{"compound": "ordered Hf0.5Zr0.5O2", "space_group": "Pc", "system": "(Y_Zr + H_i) complex, polar orthorhombic phase, Hf and Zr in alternate (001) planes, charge -2, C1 symmetry, local vibrational mode: the 3rd highest of 3", "method": "PBEsol at r²SCAN's lattice", "harmonic wavenumber (96-site cell, one k-point) [cm-1]": 1048}
{"compound": "amorphous In-Ga-Zn oxide (In:Ga:Zn = 1:1:2)", "system": "O atom (neighbours Ga at 1.80 Å (which has 4 O), Zn at 1.91 Å (4 O), Zn at 1.95 Å (4 O)), defect-free, quenched sample 2, 1 eV broadening, energy scale calibrated to ZnO's measured peak", "method": "r²SCAN with a full core hole", "remark": "such values missed their lab check; a learned potential made the glass", "onset of the O K-edge absorption (where the cross-section reaches 0.25 Mb) [eV]": 532.23, "centroid of the O K-edge absorption (over 528 to 548 eV) [eV]": 538.56, "peak energy of the O K-edge absorption (the only peak) [eV]": 534.8}
{"compound": "freestanding 1T-HfS2 monolayer with one Al adatom", "method": "r²SCAN+rVV10", "remark": "a shallow level, mostly set by the cell's size; depends on the cell's size; such values missed their lab check", "transition level above valence band (+1/0) [eV]": 1.38, "transition level below conduction band (+1/0) [eV]": 0.25, "transition level relative to the vacuum level (+1/0) [eV]": -5.33}
{"compound": "gas-phase reaction Si(NMe2)3(O2CH) → SiH(NMe2)3 + CO2", "method": "ωB97M(2)//PBE0-D3(BJ)", "remark": "not checked against measurements", "activation enthalpy at 298 K (one step) [kJ/mol]": 225.2}
{"compound": "Si", "space_group": "Fd-3m", "system": "Li interstitial at the (111) intrinsic stacking fault, net charge +1, measured from its minimum-energy position in the bulk", "method": "r²SCAN (VASP)", "remark": "not checked against measurements", "site energy (1.6 Å from the fault's middle, beside 6 Si) [eV]": -0.146, "site energy (4.3 Å from the fault's middle, beside 4 Si) [eV]": -0.013, "site energy (5.1 Å from the fault's middle, beside 4 Si) [eV]": -0.008, "site energy (10.6 Å from the fault's middle, beside 4 Si) [eV]": 0.000}
{"compound": "isolated neutral Xe–Tl diatomic system", "system": "lowest electronic state found, unrestricted calculation", "method": "scalar-relativistic MP2", "remark": "less sure, as one determinant describes the pair poorly; unlike r2SCAN's", "net number of unpaired spins (0.8 Å apart)": 3}
{"compound": "MoSi2", "space_group": "I4/mmm", "system": "C11b structure, in compression along [001], other stresses relaxed", "method": "DFT (r2SCAN)", "remark": "past the first instability in r2SCAN", "transverse strain (perpendicular to the load and to [100], at 30% compressive strain) [%]": 11.3}
{"compound": "pristine (001) facet of C54-type TiSi2", "system": "C atom (bonded to H and 3 F) of intact adsorbed CHF3, coverage 0.64 × 10¹⁴ cm⁻²", "method": "RPBE ΔSCF on r²SCAN+rVV10 geometries", "remark": "not checked against measurements; the thin slab distorts; the surface is metastable, as it has a lower form", "core-level C 1s binding-energy shift (relative to C bonded to H and 3 F in gaseous CHF3, after adding the adsorbate-free surface's work function) [eV]": -2.74}
{"compound": "clean copper (111) surface", "system": "ordered monolayer of the thiol C11H24OS (R-SH → RS* + ½ H2, R = 11-hydroxyundecyl), Γ = 4.55 molecules nm⁻², 1/cell", "method": "optB88-vdW on rev-vdW-DF2 geometries", "remark": "this kind of calculation missed its lab check; without the metal adatoms that real thiolates bind; such changes were mostly too negative; noisy by about 0.05 eV", "change in work function on coating [eV]": -0.72}
{"compound": "Pd2Si", "space_group": "P-62m", "method": "DFT (PBEsol)", "remark": "not checked against measurements", "Fermi surface area summed over both spins [Å⁻²]": 16.1, "mean Fermi velocity [×10⁵ m/s]": 7.29, "density of states at the Fermi level [states/(eV atom)]": 0.197}
{"compound": "polar orthorhombic (Pca21) ZrO2 with Ni on 9.38% of the cation sites and compensating vacancies on 4.69% of the O sites", "system": "stress-free, one quasi-random Zr29Ni3O61 cell, uniform polarization reversal through the tetragonal structure", "method": "r²SCAN+rVV10", "volume per cation site (at the transition state) [Å³]": 33.50, "calculated band gap (at the transition state) [eV]": 2.19}
{"compound": "t-HfO2 (space group P42/nmc) co-doped with 3.12% La and 3.12% Gd on cation sites plus 1.56% compensating V_O per O site", "system": "zero external stress, random alloy modelled by one Hf30LaGdO63 SQS", "method": "r²SCAN+rVV10", "remark": "the tetragonal cell is distorted, and is tetragonal only on average", "mean Bader charge of La [e]": 2.15, "mean Bader charge of Hf [e]": 2.73, "mean Bader charge of Gd [e]": 2.22, "mean Bader charge of O [e]": -1.37}